First-principles data

BaAuInAs2 [P3m1, no. 156], -1.5% uniaxial strain along [0001]
functional: rev-vdW-DF2
V/N: 27.7 Å3/atom

ordered Hg0.75Zn0.25S0.5Se0.5 [P3m1, no. 156]
functional: MACE-MPA-0 (machine-learned potential)
modulus of rigidity (Hill average): 12.86 GPa
E_VRH: 35.13 GPa
C11: 57.01 GPa
C12: 36.44 GPa
C13: 31.13 GPa
C33: 85.67 GPa

A15 Cr3Pt [Pm-3n], started as P42/mmc
functional: PET-OMat-S (machine-learned potential)
energy difference ΔE with respect to the Pm-3n phase: 0.000 meV/atom

TiSiO4 [Cmmm]
functional: r²SCAN
electron band mass: 0.87 m_0